Computed values

When I-covered Ge(100) at 7.8 I atoms/nm², starting from the clean p(2×2) buckled-dimer surface (1.28 nm² cell) is calculated with rev-vdW-DF2//r²SCAN+rVV10 (remark: a rebuilt layer, which a real surface needn't reach; r2SCAN+rVV10 missed its lab check on level shifts), the change in vacuum level on surface modification, aligned to the potential in the slab interior is 0.91 eV.